Calculated properties

Li₂O (space group Fm3̄m, #225), hole carriers
functional: PBEsol on HSE06 bands with spin–orbit coupling
remark: The power factor isn't converged with the carriers' mesh of wavevectors
high-energy cut-off of the phonon spectrum: 91 meV

B₂Co₂Y (space group I4/mmm, #139)
functional: DFT-r2SCAN
pressure derivative of the highest mode frequency: 3.6 cm-1/GPa
Grüneisen constant of the highest-frequency vibration: 0.89
minimum Grüneisen coefficient of vibrational modes with wavenumbers of at least 50 cm-1: -0.17
volumetric elastic modulus: 149 GPa

Ag2ZnSiTe4 (space group I-4), at 300 K
functional: r2SCAN+rVV10
frequency ω at which the normalized cumulative κ_L reaches 50%: 21 cm-1
frequency ω at which the normalized cumulative κ_L reaches 90%: 80 cm-1

Cr₃Mg₂ScSe₈ (space group R3̄m, #166), at T = 600 K
functional: DFT-r2SCAN
phonon frequency below which 50% of the heat is carried for a grain size of 100 nm: 53 cm-1
phonon frequency below which 90% of the heat is carried for a grain size of 100 nm: 120 cm-1